Computed values

When a Cl atom (bonded to 2 In of the surface) of reacted TaCl5 (split into Cl4Ta (on In and O) and Cl (on In)) on bare bixbyite In2O3(111) (coverage 0.56 per nm²) is calculated with r²SCAN+rVV10 (remark: other products may be lower), the d_min(Cl_ads–In_surf) is 2.52 Å, the length of the longest bond from chlorine to surface indium is 2.76 Å and the height above the topmost non-hydrogen atom of the adsorbate-free surface is 0.9 Å.